DFT results

B2HfMn3 [P6/mmm, hexagonal]; DFT (r2SCAN); colour CIELAB (L*) 75; colour CIELAB (a*) 0.00; colour CIELAB (b*) 2; colour CIELAB (C*) 2
PdRh2Y4 [I-42d, tetragonal]; DFT (r2SCAN); colour CIELAB (L*) 80; colour CIELAB (a*) 0.00; colour CIELAB (b*) 4; colour CIELAB (C*) 4